{"compound": "YMoN₃", "space_group": "P2₁/m", "system": "(010) slab, 3.6 Å thick", "method": "PET-OMat-S (machine-learned potential)", "surface formation energy [J/m2]": 0.93}